First-principles data

| formula | case | theory | remark | interfacial O–Ir contact density (O in the film, Ir in the electrode) [per nm²] | minimum distance between O in the film and Ir in the electrode [Å] | mean interfacial bond length between film O and electrode Ir [Å] | interfacial Zr–Ir contact density (Zr in the film, Ir in the electrode) [per nm²] | minimum distance between Zr in the film and Ir in the electrode [Å] | mean interfacial bond length between film Zr and electrode Ir [Å] |
|---|---|---|---|---|---|---|---|---|---|
| metal-ferroelectric-metal stack of (111)-oriented Pca2_1 ZrO2 and Ir(111) electrodes at zero bias | 6 cation planes thick, fcc Ir strained to fit the film, abrupt single-domain model, polarization counted from cubic fluorite, at the interface that the polarization points toward | r²SCAN+rVV10 | not checked against measurements | 6.6 | 2.03 | 2.09 | 28.4 | 2.88 | 3.29 |